Calculated properties

r2SCAN+rVV10 run on IKO6Ti (#149) finished: density ρ = 3.83 g/cc, E_compound − E_competing phases = 15 meV per atom, E_coh = 4.41 eV/atom
r2SCAN+rVV10 run on potassium tin tribromide (#63) finished: density ρ = 4.01 g/cc, E_compound − E_competing phases = 15 meV per atom, E_coh = 3.06 eV/atom
r2SCAN+D4 run on Br2Cl2Cu2Zn (#42) finished: density ρ = 4.37 g/cc, E_compound − E_competing phases = 39 meV per atom
r2SCAN meta-GGA run on Be3Ni5Si4 (#166) finished: density ρ = 5.57 g/cc, E_compound − E_competing phases = 10 meV per atom, E_coh = 4.90 eV/atom, DOS at EF = 0.28 per eV per atom